Si(100)-2×1 surface saturated with H–Si–Si–NH2 dimers, all oriented the same way within a row, surface N atom (bonded to 2 H and Si, and to Hf of the adsorbate; 0.1 Å above the adsorbate-free surface's top heavy atom) beside the adsorbed product of the step N-H* + HfCl4 → N-HfCl3* + HCl, adsorbed at an areal density of 0.85/nm²
functional: r²SCAN ΔSCF on r²SCAN+rVV10 geometries
remark: its lab check passed, but had no case like this; the product may have lower forms
core-level N 1s binding energy (from the vacuum level of the adsorbate-free surface, calibrated to one measured line): 403.46 eV

(101) surface of α-cristobalite SiO2 with NH2 at a coverage of 4.9 nm⁻², surface N atom (bonded to 2 H and Si, and to Hf of the adsorbate; 0.1 Å below the adsorbate-free surface's top heavy atom; one of 2 alike) beside the adsorbed product of the step N-H* + HfCl4 → N-HfCl3* + HCl, adsorbed at an areal density of 0.61/nm²
functional: r²SCAN ΔSCF on r²SCAN+rVV10 geometries
remark: its lab check passed, but had no case like this; one of several forms of this termination; the surface is metastable, as it has a lower form; the product may have lower forms
core-level N 1s binding energy (from the vacuum level of the adsorbate-free surface, calibrated to one measured line): 403.22 eV

β-Si3N4 (0001) with surface densities of 6.0 nm⁻² for NH2 and 6.0 nm⁻² for NH, surface N atom (bonded to 2 Si, and to Al of the adsorbate; 1.4 Å below the adsorbate-free surface's top heavy atom) beside the adsorbed product of the step N-AlMe(OiPr)* + NH3 → N-Al(NH2)(OiPr)* + CH4 (earlier: AlMe2(OiPr) monomer binds at N-H and loses Me as CH4), adsorbed at an areal density of 0.67/nm²
functional: HSE06 ΔSCF on r²SCAN+rVV10 geometries
remark: its lab check passed, but had no case like this; the product may have lower forms
core-level N 1s binding energy (from the vacuum level of the adsorbate-free surface, calibrated to one measured line): 399.97 eV
core-level N 1s binding-energy shift (relative to the substrate's own line): -0.46 eV

bare, unpassivated (0001) surface of the α polymorph of Al2O3, N atom (in C2H6N; bonded to 2 C, and to Al of the surface) of the adsorbed product of the step SiMe3(NMe2) → SiMe3* + NMe2*, adsorbed at an areal density of 0.73/nm²
functional: PBEsol ΔSCF on r²SCAN+rVV10 geometries
remark: its lab check passed, but had no case like this; the product may have lower forms
core-level N 1s binding energy (from the vacuum level of the adsorbate-free surface, calibrated to one measured line): 401.57 eV

Mo(110) surface with a 1/2 ML (2×1) oxygen overlayer in threefold sites, N atom (in H3N2; bonded to H and N, and to 2 Mo of the surface) of the adsorbed product of the step N2H4 → NHNH2* + H* (N2H4 dissociates at a bond to H), adsorbed at an areal density of 0.89/nm²
functional: PBEsol ΔSCF on r²SCAN+rVV10 geometries
remark: the product may have lower forms
core-level N 1s binding energy (from the Fermi level, calibrated to one measured line): 399.39 eV

TiN(111), with a full layer of NH in the places of the next N, surface N atom (bonded to 3 Ti, and to Si of the adsorbate; 0.1 Å above the adsorbate-free surface's top heavy atom) beside the adsorbed product of the step N-H* + SiMe3(NMe2) → N-SiMe3* + HNMe2, coverage 1.08 per nm²
functional: r²SCAN ΔSCF on r²SCAN+rVV10 geometries
remark: its lab check passed, but had no case like this; an idealized termination; the product may have lower forms
core-level N 1s binding energy (from the Fermi level, calibrated to one measured line): 396.39 eV
core-level N 1s binding-energy shift (relative to the substrate's own line): -0.82 eV
initial-state part of the N 1s shift (relative to the substrate's own line): -1.16 eV
final-state (screening) part of the N 1s shift (relative to the substrate's own line): 0.34 eV

clean Ir(111), N atom (in H3N2; bonded to H and N, and to 2 Ir of the surface) of the adsorbed product of the step N2H4 → NHNH2* + H* (N2H4 dissociates at a bond to H), adsorbed at an areal density of 0.98/nm²
functional: r²SCAN ΔSCF on r²SCAN+rVV10 geometries
remark: the product may have lower forms
core-level N 1s binding energy (from the Fermi level, calibrated to one measured line): 399.65 eV

clean Si-Co-Si trilayer-terminated CoSi2(111), N atom (bonded to 2 Si and 2 Co of the surface) of reacted NF3 (split into N (on Co and Si) and 3 × F (on Si)), adsorbed at an areal density of 0.91/nm²
functional: r²SCAN ΔSCF on r²SCAN+rVV10 geometries
remark: its lab check passed, but had no case like this; other products may be lower
core-level N 1s binding energy (from the Fermi level, calibrated to one measured line): 396.78 eV

hydroxylated m-HfO2(-111) with terminal and bridging OH coverages of 2.3 and 2.3 nm⁻², N atom (bonded to H, C and Si, and to Hf of the surface; one of 2 alike) of intact adsorbed SiH2(NHtBu)2, adsorbed at an areal density of 0.76/nm²
functional: r²SCAN ΔSCF on r²SCAN+rVV10 geometries
remark: its lab check passed, but had no case like this
core-level N 1s binding energy (from the vacuum level of the adsorbate-free surface, calibrated to one measured line): 402.70 eV

clean NiAl(110) surface, N atom (bonded to O and Co, and to Ni and Al of the surface) of intact adsorbed Co(CO)3(NO), adsorbed at an areal density of 1.08/nm²
functional: PBEsol ΔSCF on r²SCAN+rVV10 geometries
remark: its lab check passed, but had no case like this
core-level N 1s binding energy (from the Fermi level, calibrated to one measured line): 398.50 eV